Calculated properties

| crystal | symmetry | system | theory | c-axis resistivity–mean free path product [10⁻¹⁶ Ω m²] |
|---|---|---|---|---|
| BaCdGe | P63/mmc | on the lattice of BaAuGe | r²SCAN | 94.20 |